Calculated properties

When an In vacancy with added 3 H (charge +6; 3.0 Å into the amorphous In2O3 from the interface; nearest its centre are H at 0.9 Å, O at 1.0 Å and O at 2.0 Å) in a stack of amorphous HfO2 on amorphous In2O3 is calculated with PBEsol on HSE06 geometries (remark: atoms' shifts narrowly missed their lab check; one small model of the interface; includes a wider rearrangement of the stack; an unsure alignment), the change in In 3d binding energy on introducing the defect (initial-state model, single atom, higher in value of 2 kinds of site 5.2 Å from the defect centre) is 0.46 eV and the initial-state O 1s BE with the defect minus that without it, for one atom 5.5 Å from the defect center is 0.76 eV.